Simulation summary

1. Li$_4$Co [I4/m]: HSE06 computed bandgap energy 0.00 eV
2. LaSn$_2$Ge$_2$ [P$\bar{3}$m1], lattice parameters set to LaGa$_2$Ge$_2$ values: r²SCAN avg. NN distance r$_{NN}$ 2.711 Å, average distance from the Sn site to its 4 nearest neighbors 2.662 Å
3. HfGa$_5$ [Cmmm]: LAK D(E) averaged from about 0.2 eV below to about 0.2 eV above E$_F$ 0.357 states/eV per atom
4. GePtO$_4$ [I4$_1$md]: LDA directionally averaged hole effective mass (harmonic mean) 1.761 m0
5. Mg2AlGeP [P21/m]: HSE06 (remark: doubtful: it includes the strain energy of another functional's geometry) E$_f$ -0.36 eV/atom
6. MgZn2O3 [P3m1]: PBEsol C$_{33}$ 224.9 GPa, C$_{44}$ 35.55 GPa, Poisson's ratio (Voigt–Reuss–Hill average) 0.361, polycrystalline longitudinal elastic wave velocity v$_l$ 6.386 km s⁻¹, polycrystalline shear wave velocity 2.982 km s⁻¹, Debye temperature (elastic) 438.4 K
7. HfIn2Sn [I-4m2]: HSE06 lowest optical phonon frequency at Γ (imaginary shown as negative) 70.14 cm⁻¹
8. BaBi$_2$O$_4$ [Cmcm]: PBEsol conduction-band effective mass 0.61 m0
9. LaScInN$_3$ [P2/m]: PBEsol compression modulus 155 GPa
10. trigonal GST147: LDA volume 30.3 Å³/atom
11. LaCuSeTe [R$\bar{3}$m]: MACE-MPA-0 (machine-learned potential) volume 27.4 Å³/atom
12. Li2NaInI4 [P2/m]: LDA computed bandgap energy 2.02 eV
13. Mg$_4$CuAg$_3$Al$_4$ [P2/m]: PBEsol volume 17.3 Å³/atom
14. W$_2$SiP [P4mm]: HSE06 D(E) averaged from about 0.2 eV below to about 0.2 eV above E$_F$ 0.236 states/eV per atom, avg. Fermi velocity v$_F$ 7.202 10⁵ m/s
15. Pd$_6$GeSi$_2$ [P$\bar{6}$2m]: HSE06 E$_f$ -0.80 eV/atom
16. Ti$_2$CN [I4$_1$/amd]: rVV10 D(E) averaged from about 0.2 eV below to about 0.2 eV above E$_F$ 0.336 states/eV per atom
17. SrMg$_2$H$_6$ [P4/mmm]: N12 C$_{13}$ 31.30 GPa, C$_{33}$ 86.56 GPa, C$_{44}$ 20.12 GPa, Poisson's ratio (Voigt–Reuss–Hill average) 0.247, polycrystalline longitudinal elastic wave velocity v$_l$ 6.130 km s⁻¹, polycrystalline shear wave velocity 3.555 km s⁻¹
18. Hf2Ti2AsSb [I4mm]: HSE03 volume 18.6 Å³/atom
19. Ca$_2$La$_4$Co$_3$Ni [Cm]: vdW-DF-cx D(E) averaged from about 0.4 eV below to about 0.4 eV above E$_F$ 1.202 states/eV per atom
20. Si$_5$C$_3$ [R3m], [0001] axis strained uniaxially by -2%: rMS-RPBEl D(E) averaged from about 0.2 eV below to about 0.2 eV above E$_F$ 0.144 states/eV per atom
21. Au$_2$CdSnTe$_4$ [I$\bar{4}$2m]: LDA volume 31.7 Å³/atom
22. MgTlBiCl$_6$ [P312], biaxially strained by +1.2% in the (11$\bar{2}$0) plane: r²SCAN lattice strain Δd/d$_0$ of the (11$\bar{2}$0) planes -1.244 %
23. TiNi$_2$ [Cmcm], [010] axis strained uniaxially by +1%: PBEsol (remark: doubtful: the average over energy may be far from the value at the Fermi level itself, and can even change the other way) D(E) averaged from about 0.2 eV below to about 0.2 eV above E$_F$ 0.891 states/eV per atom
24. Ti$_4$TaCo$_3$ [P4/mmm], [110] axis strained uniaxially by -0.8%: r²SCAN D(E) averaged from about 0.2 eV below to about 0.2 eV above E$_F$ 0.996 states/eV per atom, strain energy 0.447 meV/atom, longitudinal stress in uniaxial tension (+) or compression (−) -1.116 GPa
25. YClBr$_2$ [C2/m], biaxially strained by +1.5% in the (001) plane: HSE06+D3 maximum distance from Y to its first-shell neighbors 2.804 Å, lattice strain Δd/d$_0$ of the (001) planes -0.588 %
26. Cd2HgZnTe4 [Pmm2]: HSE06 lowest optical phonon frequency at Γ (imaginary shown as negative) 26.78 cm⁻¹
27. AgPbP [R3m]: PET-OMat-S+D3(BJ) (machine-learned potential) C$_{44}$ 1.76 GPa, Poisson's ratio (Voigt–Reuss–Hill average) 0.364
28. Au$_3$Ag$_4$ [Immm], [010] axis strained uniaxially by +2.4%: r²SCAN lowest optical phonon frequency at Γ (imaginary shown as negative) 30.51 cm⁻¹
29. Nb3Fe3Ni3In2Ga [Imm2]: LDA (remark: doubtful: it includes the strain energy of another functional's geometry) formation energy referenced to the F$\bar{4}$3m phases of NbFeNiGa and NbFeNiIn 1.925 meV/atom
30. Sn5S2Se2Te [R3m]: LAK (remark: doubtful: it includes the strain energy of another functional's geometry) E$_f$ -0.30 eV/atom
31. TiPdAu [I4mm], biaxially strained by -0.5% in the (110) plane: HSEsol computed bandgap energy 0.00 eV
32. TiZr$_2$N$_3$ [P6$_3$/mmc]: HSE12+SOC D(E) averaged from about 0.4 eV below to about 0.4 eV above E$_F$ 0.372 states/eV per atom